Computed values

Q: What does ωB97X-D3(BJ) give for gaseous NiH(dmap)⁻ (doublet, anion of: (1-dimethylamino-2-propoxo)hydridonickel)?
A: The Hirshfeld charge q(Ni) is -0.20 e, the Hirshfeld partial charge on the terminal hydrogen bound to the central nickel is -0.27 e, the Hirshfeld charge on the 1-dimethylamino-2-propoxo ligand is -0.53 e, the unpaired spin population on nickel from Hirshfeld analysis is 0.96, the Hirshfeld spin density on the terminal H of the central Ni atom is -0.01 and the Hirshfeld spin population on the 1-dimethylamino-2-propoxo ligand is 0.04.

Task: estimate the ωB97X-D3(BJ) result for gaseous NiCpH⁻ (doublet, anion of: (cyclopentadienyl)hydridonickel).
Answer: Hirshfeld charge q(Ni) -0.16 e, Cp ligand charge (Hirshfeld) -0.59 e, Hirshfeld partial charge on the terminal hydrogen bound to the central nickel -0.25 e, unpaired spin population on nickel from Hirshfeld analysis 0.96, Hirshfeld spin population of the cyclopentadienyl (Cp) group 0.04 and Hirshfeld spin density on the terminal H of the central Ni atom 0.00

Task: estimate the ωB97X-D3(BJ) result for gaseous NiI(NH2)⁻ (doublet, anion of: amidoiodonickel).
Answer: Hirshfeld charge q(Ni) -0.13 e, Hirshfeld charge q(I) -0.49 e, Hirshfeld partial charge on the amido ligand -0.37 e, unpaired spin population on nickel from Hirshfeld analysis 0.91, unpaired spin population on iodine from Hirshfeld analysis 0.02 and Hirshfeld spin population on the NH2 ligand 0.06

Q: What does ωB97X-D3(BJ) give for gaseous Ni(CO)2(py)⁺ (doublet, cation of: dicarbonyl(pyridine)nickel)?
A: The Hirshfeld charge q(Ni) is 0.21 e, the minimum Hirshfeld fragment charge of one carbonyl ligand is 0.19 e, the highest sum of the C and O Hirshfeld charges within one carbonyl ligand is 0.20 e, the Hirshfeld charge on the pyridine ligand is 0.40 e, the unpaired spin population on nickel from Hirshfeld analysis is 0.91 and the minimum stockholder (Hirshfeld) spin population summed over C and O of one carbonyl ligand is 0.02.

Q: What does ωB97X-D3(BJ) give for gaseous NiF(acac)⁻ (doublet, anion of: (acetylacetonato)fluoronickel)?
A: The Hirshfeld charge q(Ni) is 0.00 e, the Hirshfeld charge q(F) is -0.48 e, the net Hirshfeld charge on the acetylacetonato ligand is -0.52 e, the unpaired spin population on nickel from Hirshfeld analysis is 0.94, the unpaired spin population on fluorine from Hirshfeld analysis is 0.03 and the Hirshfeld spin population on the acetylacetonato ligand is 0.02.

Q: What does ωB97X-D3(BJ) give for gaseous Ni(CO)2(PMe3)⁺ (doublet, cation of: dicarbonyl(trimethylphosphine)nickel)?
A: The Hirshfeld charge q(Ni) is 0.13 e, the minimum Hirshfeld fragment charge of one carbonyl ligand is 0.18 e, the highest sum of the C and O Hirshfeld charges within one carbonyl ligand is 0.21 e, the Hirshfeld charge on the trimethylphosphine ligand is 0.49 e, the unpaired spin population on nickel from Hirshfeld analysis is 0.90 and the minimum stockholder (Hirshfeld) spin population summed over C and O of one carbonyl ligand is 0.02.

Task: estimate the ωB97X-D3(BJ) result for gaseous NiCpF⁻ (doublet, anion of: (cyclopentadienyl)fluoronickel).
Answer: Hirshfeld charge q(Ni) 0.04 e, Cp ligand charge (Hirshfeld) -0.58 e, Hirshfeld charge q(F) -0.46 e, unpaired spin population on nickel from Hirshfeld analysis 0.93, Hirshfeld spin population of the cyclopentadienyl (Cp) group 0.04 and unpaired spin population on fluorine from Hirshfeld analysis 0.03

Task: estimate the ωB97X-D3(BJ) result for gaseous Ni(CO)2(thf)⁻ (doublet, in loosely held pieces, anion of: dicarbonyl(tetrahydrofuran)nickel).
Answer: Hirshfeld charge q(Ni) -0.25 e and unpaired spin population on nickel from Hirshfeld analysis 0.03